First-principles data

Task: estimate the r²SCAN with independent particles and HSE06's gap, at long wavelengths result for ordered Cd<sub>0.125</sub>Zn<sub>0.875</sub>Se (F-43m).
Answer: Δn(ω→0) in the IPA 0.000 and static refractive index in the independent-particle approximation 2.47

Task: estimate the r²SCAN+D4 with independent particles and HSE06's gap, at long wavelengths result for SiAs<sub>2</sub> (Pnma).
Answer: Δn(ω→0) in the IPA 0.266 and static refractive index in the independent-particle approximation 3.17

Task: estimate the r²SCAN with independent particles and HSE06's gap, at long wavelengths result for Pb<sub>2</sub>(BO<sub>3</sub>)Br (P321).
Answer: Δn(ω→0) in the IPA 0.017 and static refractive index in the independent-particle approximation 1.99

Q: What does r²SCAN+U with independent particles and r²SCAN+U's gap, at long wavelengths give for rhombohedral Mg2MnWO6 (R3)?
A: The Δn(ω→0) in the IPA is 0.053 and the static refractive index in the independent-particle approximation is 2.14.

Task: estimate the r²SCAN with independent particles and HSE06's gap, at long wavelengths result for BaNd<sub>2</sub>S<sub>4</sub> (Pnma).
Answer: Δn(ω→0) in the IPA 0.025 and static refractive index in the independent-particle approximation 2.39

As measured, GeO2 (hexagonal, P3121) has a size of the birefringence of 0.04. As measured, GeO2 (phase not stated) has a refractive index of 2.016 (at 589 nm, cation coordination 6, mean if anisotropic).
Q: What does r²SCAN with independent particles and HSE06's gap, at long wavelengths give for cristobalite-type GeO<sub>2</sub> (P4<sub>1</sub>2<sub>1</sub>2)?
A: The Δn(ω→0) in the IPA is 0.031 and the static refractive index in the independent-particle approximation is 1.64.

Q: What does r²SCAN+rVV10 with independent particles and HSE06's gap, at long wavelengths give for InSb3S6 (Cmc21)?
A: The Δn(ω→0) in the IPA is 0.220 and the static refractive index in the independent-particle approximation is 3.01.

Task: estimate the r²SCAN with independent particles and HSE06's gap, at long wavelengths result for chalcopyrite BeGeP<sub>2</sub>.
Answer: Δn(ω→0) in the IPA 0.034 and static refractive index in the independent-particle approximation 3.04

Q: What does r²SCAN with independent particles and HSE06's gap, at long wavelengths give for BaAu<sub>2</sub>GeSe<sub>4</sub> (I222)?
A: The Δn(ω→0) in the IPA is 0.218 and the static refractive index in the independent-particle approximation is 2.63.

Task: estimate the r²SCAN with independent particles and HSE06's gap, at long wavelengths result for Ca<sub>2</sub>BiO<sub>2</sub>(AsO<sub>4</sub>) (Cmc2<sub>1</sub>).
Answer: Δn(ω→0) in the IPA 0.085 and static refractive index in the independent-particle approximation 1.88

Q: What does r²SCAN with independent particles and HSE06's gap, at long wavelengths give for Ga<sub>8</sub>GeO<sub>14</sub> (Pmc2<sub>1</sub>)?
A: The Δn(ω→0) in the IPA is 0.024 and the static refractive index in the independent-particle approximation is 1.75.

Task: estimate the r²SCAN+U with independent particles and r²SCAN+U's gap, at long wavelengths result for Cu<sub>2</sub>As<sub>2</sub>O<sub>7</sub> (C2/m).
Answer: Δn(ω→0) in the IPA 0.178 and static refractive index in the independent-particle approximation 1.97

Task: estimate the r²SCAN+U with independent particles and r²SCAN+U's gap, at long wavelengths result for cubic CsFeO<sub>2</sub>.
Answer: Δn(ω→0) in the IPA 0.000 and static refractive index in the independent-particle approximation 1.96

Q: What does r²SCAN with independent particles and HSE06's gap, at long wavelengths give for ordered GaTe<sub>0.5</sub>S<sub>0.5</sub> (P3m1)?
A: The Δn(ω→0) in the IPA is 0.027 and the static refractive index in the independent-particle approximation is 2.67.

Experimentally, Gd2Mo3O12 (orthorhombic, Pba2) has a refractive index of 1.8549 (single crystal, at 532.1 nm, middle principal value).
Q: What does r²SCAN with independent particles and HSE06's gap, at long wavelengths give for monoclinic Gd<sub>2</sub>Mo<sub>3</sub>O<sub>12</sub>?
A: The Δn(ω→0) in the IPA is 0.091 and the static refractive index in the independent-particle approximation is 2.12.

In experiments on CdTe (F-43m), the refractive index is 2.67 (infrared).
Task: estimate the r²SCAN with independent particles and G0W0's gap, at long wavelengths result for CdTe.
Answer: Δn(ω→0) in the IPA 0.000 and static refractive index in the independent-particle approximation 2.62

Q: What does r²SCAN+U with independent particles and r²SCAN+U's gap, at long wavelengths give for CsO3 (P21/c)?
A: The Δn(ω→0) in the IPA is 0.350 and the static refractive index in the independent-particle approximation is 1.71.

Q: What does r²SCAN+U with independent particles and r²SCAN+U's gap, at long wavelengths give for Sr2Ti6O13 (C2/m)?
A: The Δn(ω→0) in the IPA is 0.669 and the static refractive index in the independent-particle approximation is 2.73.

Q: What does r²SCAN+U with independent particles and r²SCAN+U's gap, at long wavelengths give for paramelaconite (Cu<sub>4</sub>O<sub>3</sub>)?
A: The Δn(ω→0) in the IPA is 0.096 and the static refractive index in the independent-particle approximation is 2.62.

Q: What does r²SCAN+U with independent particles and r²SCAN+U's gap, at long wavelengths give for ScV<sub>2</sub>O<sub>6</sub> (Cm)?
A: The Δn(ω→0) in the IPA is 0.318 and the static refractive index in the independent-particle approximation is 2.54.

Experimentally, CdSiP2 (I-42d) has a size of the birefringence of 0.051 (at 2066 nm, 300 K, negative birefringence (ne < no)) and a refractive index of 3.379 (at 632.8 nm, along c, 300 K).
Q: What does r²SCAN+rVV10 with independent particles and HSE06's gap, at long wavelengths give for CdSiP<sub>2</sub> chalcopyrite?
A: The Δn(ω→0) in the IPA is 0.044 and the static refractive index in the independent-particle approximation is 3.03.

Q: What does r²SCAN with independent particles and HSE06's gap, at long wavelengths give for Bi<sub>2</sub>TiO<sub>5</sub> (Cmc2<sub>1</sub>)?
A: The Δn(ω→0) in the IPA is 0.023 and the static refractive index in the independent-particle approximation is 2.21.

Q: What does r²SCAN with independent particles and HSE06's gap, at long wavelengths give for Zn<sub>2</sub>NiTa<sub>2</sub>O<sub>8</sub> (C2/c)?
A: The Δn(ω→0) in the IPA is 0.030 and the static refractive index in the independent-particle approximation is 2.02.

Q: What does r²SCAN with independent particles and HSE06's gap, at long wavelengths give for Cu<sub>2</sub>ZnSiTe<sub>3</sub>S (Cm)?
A: The Δn(ω→0) in the IPA is 0.160 and the static refractive index in the independent-particle approximation is 3.01.

Q: What does r²SCAN with independent particles and HSE06's gap, at long wavelengths give for BiTa<sub>7</sub>O<sub>19</sub> (P-6c2)?
A: The Δn(ω→0) in the IPA is 0.050 and the static refractive index in the independent-particle approximation is 2.23.

Q: What does r²SCAN with independent particles and HSE06's gap, at long wavelengths give for CuZn2GaTe4 (I-42m)?
A: The Δn(ω→0) in the IPA is 0.027 and the static refractive index in the independent-particle approximation is 2.89.

Task: estimate the r²SCAN with independent particles and HSE06's gap, at long wavelengths result for Li<sub>4</sub>NH (I4<sub>1</sub>/a).
Answer: Δn(ω→0) in the IPA 0.111 and static refractive index in the independent-particle approximation 2.06

Q: What does r²SCAN+U with independent particles and r²SCAN+U's gap, at long wavelengths give for Mg<sub>9</sub>V<sub>10</sub>O<sub>24</sub> (P-1)?
A: The Δn(ω→0) in the IPA is 0.119 and the static refractive index in the independent-particle approximation is 2.15.

Q: What does r²SCAN with independent particles and HSE06's gap, at long wavelengths give for hexagonal GdInO<sub>3</sub>?
A: The Δn(ω→0) in the IPA is 0.006 and the static refractive index in the independent-particle approximation is 1.98.

Task: estimate the an independent-particle absorption spectrum (r²SCAN, shifted to HSE06's gap) result for CuGaSeS (I2<sub>1</sub>2<sub>1</sub>2<sub>1</sub>).
Answer: Δn(ω→0) in the IPA 0.014, difference in optical absorption threshold between polarizations 0.17 eV, static refractive index in the independent-particle approximation 2.71, IPA optical dielectric constant 7.33 and calculated optical absorption edge minus bandgap 0.09 eV

Task: estimate the r²SCAN+U with independent particles and r²SCAN+U's gap, at long wavelengths result for Sr<sub>3</sub>Mo<sub>2</sub>O<sub>7</sub> (C2/c).
Answer: Δn(ω→0) in the IPA 0.333 and static refractive index in the independent-particle approximation 2.38

Q: What does r²SCAN with independent particles and HSE06's gap, at long wavelengths give for ordered Sc<sub>0.25</sub>Al<sub>0.75</sub>N (Amm2)?
A: The Δn(ω→0) in the IPA is 0.021 and the static refractive index in the independent-particle approximation is 2.16.